Q: What does DFT (LDA) give for NaCl-type MgO with 2 Ba substituted for Mg per 16 formula units (one special quasirandom structure, stress-free) (remark: not checked against measurements; the rock-salt cell is partly reconstructed)?
A: The energy relative to 0.875 rock-salt MgO + 0.125 rock-salt BaO is 400.0 meV per formula unit.